formula & symmetry & case & method & remark & result \\
\hline
the reaction Co(CO)2(NO)* → Co(CO)2* + NO* on Co(0001) & - & - & rev-vdW-DF2 & this method missed its lab check; a ligand is bound by another atom than usual & intrinsic activation energy of the surface step, from the adsorbed reactant 0.06 eV \\
non-crystalline In–Ga–Zn oxide with [In]:[Ga]:[Zn] = 1:2:1 & - & random O atom, defect-free & r2SCAN with a full core hole & such values missed their lab check; a learned potential made the glass & mean O K-edge absorption onset over 64 sites (cross-section threshold 0.25 Mb, 1 eV broadening, calibrated to the measured ZnO peak) 532.27 eV; O K-edge XANES onset energy (minimum across 64 sites, 0.25 Mb cross-section criterion, 1 eV broadening, energy scale aligned with the measured ZnO peak) 531.06 eV; maximum O K-edge absorption onset over 64 sites (cross-section threshold 0.25 Mb, 1 eV broadening, calibrated to the measured ZnO peak) 533.23 eV; site-to-site variation in the oxygen K-edge onset (1σ, 64 sites) 0.46 eV; mean E_onset at the O K edge (6 sites bonded to 2 Ga + 1 Zn, threshold 0.25 Mb, broadening 1 eV, calibrated to expt. ZnO peak) 532.64 eV; mean O K-edge NEXAFS onset of the 3 sites having 3 Ga as bonded neighbours (threshold of 0.25 Mb, spectra broadened by 1 eV and calibrated to the experimental peak of ZnO) 532.89 eV \\
β-Si3N4 & P63/m & vanadium substitutional on Si, charge -1, spin 1, about Cs symmetry, nucleus: Si with 4 N at 1.68 to 1.75 Å, 2.95 Å from the atom with the most spin & DD-PBE0 on HSE06 geometries & - & spin density integrated over the atom's Voronoi cell 0.004 electrons \\
α-cristobalite SiO2(101) with 4.9 Q³ silanols/nm² & - & C atom (in CH6AlN2; bonded to 3 H and Al) of the adsorbed product of the step O-AlMe2* + N2H4 → O-AlMe(NHNH2)* + CH4 (earlier: AlMe3 monomer binds at O-H and loses Me as CH4), coverage 0.61 per nm² & r2SCAN+rVV10 & the product may have lower forms & bonded C–H distance 1.09 Å; bonded C–Al distance 1.94 Å; height h above the top non-H atom of the adsorbate-free slab 2.4 Å \\
Y-doped layered hexagonal Zn0.67Mg0.33O with charge-compensating cation vacancies (Y on 12.5%, vacancies on 6.25% of cation sites), layers held flat & - & stress-free, one quasi-random Zn23Mg16Y6O48 cell & HSE06 on r2SCAN+rVV10 geometries & not checked against measurements & valence band top measured from that of the wurtzite phase, using anion alignment 0.54 eV; CBM relative to wurtzite CBM (aligned at the anions) 0.04 eV \\
one Na atom adsorbed on Si(111) with each topmost Si atom capped by a single H & - & - & rev-vdW-DF2 & the same calculation in r2SCAN+rVV10 missed its lab check on metal adatoms & adatom adsorption energy E_ads (gas-phase atom as zero, negative if bound) -0.733 eV \\
non-crystalline In–Ga–Zn oxide with [In]:[Ga]:[Zn] = 4:1:1 & - & O atom (bonded to 2 In and 1 Ga; 2.85 Å from the defect) at interstitial H (charge -1; as H on metal; nearest metals Zn at 1.7 Å, In at 1.8 Å, Ga at 2.8 Å, In at 3.3 Å and In at 3.4 Å) & DFT (r2SCAN) & such values missed their lab check; a learned potential made the glass; usually not the lowest form at this charge & C_Q(¹⁷O) 4.98 MHz; η (EFG) 0.46 \\
polar orthorhombic (Pca21) ZrO2 with In on 6.25% of the cation sites and compensating vacancies on 1.56% of the O sites & - & (001) film at +2% biaxial strain, one quasi-random Zr30In2O63 cell, uniform polarization reversal with oxygen crossing the cation planes, through Pbcm & DFT (LDA) & the same calculation in r2SCAN+rVV10 missed its lab check; real films switch at far lower fields & intrinsic coercive field for forward switching, from the steepest slope of the energy path 15.9 MV/cm; Ec,int from the path's maximum slope, backward direction 13.7 MV/cm \\